DFT results

V$_{Ga}$ (q = 0) (site 5 of 8) in As$_4$Ga$_8$PSb$_3$ (space group Cm, #8) (simulation box of 32 atoms) was studied in r2SCAN (remark: doubtful), where its total spin magnetic moment of the cell equals 0.124 Bohr magnetons and its maximum local spin moment equals 0.015 Bohr magnetons.

Zn replacing B (site 2 of 2) in monoclinic BS2 (space group P21/c) (1/8 substitution) was studied in r2SCAN+D3(BJ)-ATM, where its total spin magnetic moment of the cell equals 1 Bohr magnetons and its maximum local spin moment equals 0.259 Bohr magnetons.

Al$_{P}$ (q = 0) (next to 4 Al) in Al$_5$As$_4$GaP$_2$ (space group P3m1, #156) (simulation box of 48 atoms) was studied in LDA (remark: doubtful), where its total spin magnetic moment of the cell equals 0.213 Bohr magnetons and its maximum local spin moment equals 0.073 Bohr magnetons.

Within PBEsol+D3, Sb substituting for Mg in Mg6SiO8 (space group Fm-3m) (1 in 12) (remark: doubtful) is found to have a total spin magnetic moment of the cell of 0.278 Bohr magnetons and a maximum local spin moment of 0.119 Bohr magnetons.

Within AM05, W$_{Ta}$ in Bi$_2$NaO$_6$Ta (space group R3, #146) (1 out of 4) is found to have a total spin magnetic moment of the cell of 0.999 Bohr magnetons and a maximum local spin moment of 0.604 Bohr magnetons.

Ru substituting for Bi (site 2 of 2) in BiTaO4 (space group P-1) (1 in 4) was studied in LDA, where its total spin magnetic moment of the cell equals 3 Bohr magnetons and its maximum local spin moment equals 2.154 Bohr magnetons.

Within PBEsol, Cd$_{In}$ in AlAs$_4$Ga$_2$In (space group Pmm2, #25) (1 out of 4) (remark: doubtful) is found to have a total spin magnetic moment of the cell of 0.287 Bohr magnetons and a maximum local spin moment of 0.036 Bohr magnetons.

V$_{Fe}$ (q = 0) in FeIr$_6$Pt (space group P4/mmm, #123) (simulation box of 32 atoms) was studied in HSE06 (remark: doubtful), where its total spin magnetic moment of the cell equals 9.521 Bohr magnetons.